formula  symmetry  theory  d ln M/d ln V  bulk modulus [GPa]
tetragonal Sc2Ti2SbAs  I4mm  r²SCAN  2.04  100
tetragonal Y2FeIr4P3  P-4m2  r²SCAN  0.96  203
tetragonal TiTa5Nb4  P4/mmm  r²SCAN  4.54  175
tetragonal Ca2RuO4 (dicalcium ruthenate)  I4/mmm  r²SCAN  0.07  161
orthorhombic Ni5Pt  Cmmm  r²SCAN  1.03  221
FeNi5Zn2  I4/mmm  r²SCAN  0.57  185
tetragonal TiNbGe  P4/nmm  r²SCAN  2.91  162
orthorhombic Mn2NiPd6  Fmmm  r²SCAN  0.44  160
orthorhombic Sr2Ni2GeN  Immm  r²SCAN  0.71  73.2
orthorhombic Mn5Fe3  Cmmm  r²SCAN  0.76  119
Ca5V3O13  P63/m  r²SCAN  -0.04  60.0
MnRhAs2  Pmc21  r²SCAN  1.22  91.8
rhombohedral CuMnTeS  R3m  r²SCAN  0.26  58.6
Y5Mg4Au  P4/mmm  r²SCAN  1.32  49.8
Mn4ZnAlC2  P-6m2  r²SCAN  0.72  145
orthorhombic V6PtGa5  Immm  r²SCAN  2.04  135